Calculated properties

[r²SCAN-D4//ωB97X-D3(BJ)] the gas-phase insertion TaI5 + SiCl2 → Ta(SiCl2I)I4 (remark: the same calculation in ωB97M-V missed its lab check on transition metals' reaction enthalpies; the bond is only partly broken in the product): Δ_rH(298 K) = -129.8 kJ/mol
[RPBE//rev-vdW-DF2] the reaction CH2N* → HCN* + H* on Al/Rh-terminated RhAl(110): E_TS − E_IS, with the adsorbed reactant as initial state = 1.09 eV
[r²SCAN-D4/SMD//B3LYP-D4] ring-opening reaction between aqueous OH⁻ and the strained-SiO2 model compound Si(OH)2O(SiH2O)2 via Si–O scission at Si(OH)2-O, 3 further explicit waters, etchant at 1 mol/L, associative path (remark: this method missed its lab check): G(reactant complex) − G(separated reactants) at 25 °C = -22.2 kJ/mol, G(TS1) − ΣG(isolated reactants) at 25 °C (Si–O bond formation and 2 H transfers) = 33.4 kJ/mol, Gibbs energy of the addition intermediate at 25 °C measured from the isolated reactants = 1.2 kJ/mol, ΔG‡(TS2) with respect to the separated reactants for Si–O bond scission at 25 °C = 13.0 kJ/mol, G_rel of the product complex (25 °C, reference: infinitely separated reactants) = -38.7 kJ/mol
[r2SCAN meta-GGA] a-HfO2/a-InGa3Zn2O8 interface with a nearby oxygen vacancy, 4.2 Å into the amorphous HfO2 from interface 2, at a site bonded to 3 Hf (remark: one site in one model; shallow levels aren't counted; a lower structure may be missing): stable charge q between the valence and conduction band edges of a-InGa3Zn2O8 = 2 e
[r2SCAN meta-GGA] chlorine substituted for cobalt at the Σ11 (113)[1-10] symmetrical tilt grain boundary in fluorite-structured CoSi2, most stable site, one solute atom per 0.94 nm²: shortest Cl-Co distance from the solute = 2.26 angstrom, shortest Cl-Si distance from the solute = 2.32 angstrom, Bader charge of solute Cl = -0.82 e, Voronoi atomic volume of segregated Cl = 15.0 Å³
[r²SCAN+rVV10//rev-vdW-DF2] reaction Ta(N(CH3)2)4(NH)* → Ta(N(CH3)2)3(NH)* + N(CH3)2* on N-terminated ε-TaN(10-11) (remark: the same calculation in rev-vdW-DF2 missed its lab check; no saddle, as the path falls straight to the products): E_a along the proposed path (from the adsorbed reactant) = 0.37 eV
[r2SCAN meta-GGA] beta-Ga2O3 (space group C2/m), Sc on Ga's site, octahedral Ga site, neutral: off-center displacement of Sc = 0.05 angstrom
[RPBE//rev-vdW-DF2] reaction ScCp3* → ScCp2* + (Cp)* on Al/Sc-terminated Al3Sc(111) (remark: this method puts whole depositions too far uphill): reaction energy for separately adsorbed reactants and products = -0.26 eV